Calculated properties

At the r²SCAN+rVV10 level, BaTiO3 in the perovskite structure with 4 La and 4 Ga substituting for Ba and Ti, respectively, per 8 f.u. (one SQS supercell, lattice and ions fully relaxed) (remark: not checked against measurements) shows a ΔEf w.r.t. 0.5 BaTiO3 + 0.5 LaGaO3 (both perovskite) of 49.3 meV per formula unit.